DFT results

Compound  Space group  Case  Functional  Result
ZrSnSe2S2  P-3m1  temperature: 300  Boltzmann equation in r2SCAN+rVV10  directionally averaged lattice thermal conductivity κ$_L$ at 300 K from the r2SCAN phonon BTE 8.25 W/(m·K); smallest principal value of the lattice thermal conductivity tensor at 300 K from the Boltzmann transport equation with r²SCAN 1.17 W/(m·K); lattice thermal conductivity anisotropy κ$_{max}$/κ$_{min}$ at 300 K (dispersion-corrected r2SCAN) 10.1; mean relative phonon linewidth at 300 K (dispersion-corrected r2SCAN) 3.0 %; fraction of the phonon thermal conductivity carried by interband tunneling at 300 K (r2SCAN BTE) 1 %
Ba2 Ca1 O6 U1  P2$_1$/c  temperature: 300  Boltzmann equation in r2SCAN  directionally averaged lattice thermal conductivity κ$_L$ at 300 K from the r2SCAN phonon BTE 1.62 W/(m·K)